We ran ωB97M-V//ωB97X-D3(BJ) on the gas-phase conversion of Si(OCH3)4 to Si(OCH3)3(OCHO) via protonolysis by HCOOH with release of CH3OH and found that its Eckart tunneling correction factor for the highest transition state at 100 °C is 1, its Eckart tunneling correction factor for the highest transition state at 200 °C is 1, its Eckart tunneling correction factor for the highest transition state at 300 °C is 1 and its Eckart tunneling correction factor for the highest transition state at 400 °C is 1.
We ran ωB97M-V//ωB97X-D3(BJ) on the gas-phase conversion of AlH(CH3)I to AlHI2 via protonolysis by HI with release of CH4 and found that its Eckart tunneling correction factor for the highest transition state at 100 °C is 1.4, its Eckart tunneling correction factor for the highest transition state at 200 °C is 1.3, its Eckart tunneling correction factor for the highest transition state at 300 °C is 1.2 and its Eckart tunneling correction factor for the highest transition state at 400 °C is 1.1.